First-principles data

Calculations on the (010) facet of N3Sc2Y (Immm) (film thickness 4.6 Å) with DFT-LDA (remark: doubtful: it includes the strain energy of another functional's geometry) yield a surface energy of 1.38 J/m².

With PET-OMAD-S (machine-learned potential), we obtain for ZrTiO4 (Pmc21) a volume of 18.4 Å³ per atom.

With optB88-vdW, we obtain for a 2D form of Bi2SSb2SeTe4 (Cm) (1-layer slab) (remark: doubtful) an electron affinity of 5.09 eV.

Calculations on GaAl2B2N5 (R3m) with GGA-PBEsol yield a lattice constant a of 2.917 Å and a lattice constant c of 35.95 Å.